DFT-PBEsol gives CuZr in Cmcm (-3% biaxial strain in the (100) plane) a density of states within about 0.2 eV of the Fermi level of 1.013 states/eV per atom, a mean Fermi velocity of 2.507 10⁵ m/s, an energy relative to the unstrained cell of 17.40 meV/atom and a mean in-plane stress, positive in tension of -4.856 GPa. DFT-PBEsol predicts that SrPbHf2O6 in Amm2 has a formation energy of -3.08 eV per atom. HSE06@PBE predicts that ordered AlAs<sub>0.125</sub>P<sub>0.375</sub>Sb<sub>0.5</sub> in No. 160 (+1% uniaxial strain along [11-20]) has a calculated band gap of 0.96 eV. mBJ gives Al1 Bi2 Fe1 O6 in R3, rhombohedral (remark: not the ground state) a magnetic moment of 0.50 μB per atom. DFT-PBEsol predicts that Sn<sub>2</sub>CuAu in No. 164 has a formation energy of -0.15 eV per atom. PBE+D3(BJ) gives VBrCl in No. 8 (+1% uniaxial strain along [100]) a volume of 22.4 Å³ per atom. vdW-DF-C09 gives Ta<sub>4</sub>AgLuO<sub>12</sub> in No. 2 (remark: doubtful: it includes the strain energy of another functional's geometry) a formation energy of -3.02 eV per atom. AM05 predicts that Ge3N4 in P31c has a volume of 12.8 Å³ per atom. rVV10 predicts that corundum-type Ti<sub>2</sub>O<sub>3</sub> in No. 167 (+1.5% uniaxial strain along [0001]) (remark: doubtful) has a density of states within about 0.2 eV of the Fermi level of 0.487 states/eV per atom. PET-OMAD-S (machine-learned potential) predicts that Y2ScInN4 in Cm has a shear modulus (Hill average) of 98.31 GPa, a Young's modulus (Hill average) of 246.1 GPa, a Poisson's ratio (Hill average) of 0.252, a longitudinal speed of sound in a polycrystal of 6.895 km/s, a transverse speed of sound in a polycrystal of 3.971 km/s and an elastic Debye temperature of 556.8 K. HSE06@PBE gives ZnGeO<sub>2</sub> in No. 12 (at 1.5 GPa) a calculated band gap of 2.48 eV. PET-OMAD-S+D3(BJ) (machine-learned potential) predicts that ordered AlSe<sub>0.5</sub>S<sub>0.5</sub> in No. 187 has a volume of 21.8 Å³ per atom.